β-Si$_{3}$N$_{4}$ in No. 176, arsenic dopant on a nitrogen site ($\mathrm{As_{N}}$), 3-fold Si-coordinated N site, mean distance 1.74 Å, total magnetic moment 1 μB for q = -1 and 0 μB for q = -2, metastable configuration for q = -2
functional: DD-r²SCAN
remark: one charge is never the lowest (negative U)
generalised configuration coordinate offset ΔQ between the -1 and -2 charge states: 2.55 amu^½ Å
maximum atomic displacement between charge states -1 and -2: 0.25 Å

wurtzite GaN in No. 186, interstitial oxygen ($\mathrm{O_{i}}$), total magnetic moment 1 μB for q = +1 and 0 μB for q = 0
functional: HISS
remark: the same atoms are lower as another defect
generalised configuration coordinate offset ΔQ between the +1 and 0 charge states: 3.19 amu^½ Å
maximum atomic displacement between charge states +1 and 0: 0.38 Å

m-HfO$_{2}$, nickel dopant on a hafnium site ($\mathrm{Ni_{Hf}}$), total magnetic moment 1 μB for q = -1 and 2 μB for q = -2
functional: HISS
remark: the spin is unsure
generalised configuration coordinate offset ΔQ between the -1 and -2 charge states: 2.36 amu^½ Å
maximum atomic displacement between charge states -1 and -2: 0.26 Å

diamond cubic Si in Fd-3m, Pd on Si's site next to interstitial H, net spin 1 μB at charge 0 and 0 μB at charge -1
functional: DD-r²SCAN
remark: the spin is unsure
generalised configuration coordinate offset ΔQ between the 0 and -1 charge states: 2.68 amu^½ Å
maximum atomic displacement between charge states 0 and -1: 0.76 Å

4H-SiC, cadmium dopant on a silicon site ($\mathrm{Cd_{Si}}$), hexagonal Si site, spin moment 3 μB in charge state +1 and 2 μB in charge state 0
functional: HISS
generalised configuration coordinate offset ΔQ between the +1 and 0 charge states: 0.90 amu^½ Å
maximum atomic displacement between charge states +1 and 0: 0.06 Å